Simulation summary

| Formula | System | Theory | Remark | Result |
|---|---|---|---|---|
| (001)-oriented polar orthorhombic Hf0.5Zr0.5O2 (space group Pca2_1) between short-circuited (110)-oriented molybdenum electrodes | 8 cation planes thick, ordered alloy, bcc Mo strained to fit the film, single domain, polarization counted from cubic fluorite, with Sn in place of all the outermost cations at its top interface, polarized toward the top interface, planes counted from the interface that the polarization points away from | r2SCAN+rVV10 | not checked against measurements; an interface reacted | out-of-plane polar off-centering of cations relative to anions in cation plane 2 0.28 Å; out-of-plane polar off-centering of cations relative to anions in cation plane 3 0.29 Å; out-of-plane polar off-centering of cations relative to anions in cation plane 4 0.30 Å; out-of-plane polar off-centering of cations relative to anions in cation plane 5 0.30 Å; out-of-plane polar off-centering of cations relative to anions in cation plane 6 0.30 Å; out-of-plane polar off-centering of cations relative to anions in cation plane 7 0.30 Å |
| amorphous indium zinc oxide with an atomic In:Zn ratio of 1:2 | Zn atom (bonded to 4 O; 3.19 Å from the defect) at interstitial H (charge -1; as H on metal; nearest metals Zn at 1.8 Å, In at 1.9 Å, In at 2.3 Å, Zn at 2.8 Å and Zn at 3.2 Å) | r2SCAN | not checked against measurements; a learned potential made the glass; usually not the lowest form at this charge; includes a lasting rearrangement of the glass; without the cell's charged background, about 0.2 eV higher per unit of positive charge; with the core hole its sign may differ | ΔE_B(Zn 1s, initial state) with respect to the pristine-film Zn average -0.16 eV; ΔE_B(Zn 1s, initial state) with respect to the same site in the defect-free cell 0.02 eV |
| product complex of the gas-phase protolysis Hf(N(CH3)2)3Cp + HCOOH → Hf(N(CH3)2)2(HCOO)Cp + HN(CH3)2 | S = 0 | PW6B95-D3(BJ)//ωB97X-D3(BJ) | not checked against measurements | relative enthalpy at 298 K (vs. separated reactants) -153.2 kJ mol⁻¹ |
| bare W(110) | band of the C-H stretch of CH bonded to two C and Ru (5 modes per cell) at the reacting site after the step RuCp2 → Ru(C5H5)* + C5H5*, 1.1 nm² cell | r2SCAN+rVV10 | such values missed their lab check in r2SCAN+rVV10; the product may have lower forms | intensity-weighted ⟨ν̃_harm⟩ 3234 cm-1; Morse estimate of the anharmonic vibrational wave number 3109 cm-1; vibrational wavenumber in the harmonic approximation with hydrogen exchanged for deuterium 2405 cm-1 |